Relaxed structures from a DFT study of the gas-phase ligand exchange WOF4 + SiH2I2 → WOF3I + SiH2FI

They can include metastable forms and fragments. Learned potentials proposed many of the starting structures.

The products' complex (4 F, 2 H, 2 I, 1 O, 1 Si and 1 W atoms, singlet), relaxed in ωB97X-D3(BJ):
11
pbc="F F F"
W -0.044 -0.725 -1.612
F 0.769 -1.836 -0.364
F -1.061 0.711 -2.187
F -0.755 0.261 0.538
F -1.638 -1.579 -1.189
O 0.422 -1.417 -3.051
I 1.958 0.975 -1.235
Si 0.085 0.822 1.826
H 1.278 -0.023 1.977
H 0.349 2.247 1.583
I -1.364 0.563 3.714

The reactants' complex (4 F, 2 H, 2 I, 1 O, 1 Si and 1 W atoms, singlet), relaxed in ωB97X-D3(BJ):
11
pbc="F F F"
W -1.677 -0.753 0.159
F -1.718 1.057 -0.27
F -0.334 -0.922 -1.135
F -1.029 -2.321 0.911
F -2.401 -0.324 1.812
O -3.012 -1.311 -0.669
I 3.86 2.251 0.116
Si 1.981 0.844 -0.4
H 1.022 1.574 -1.243
H 2.457 -0.421 -0.981
I 0.85 0.326 1.702
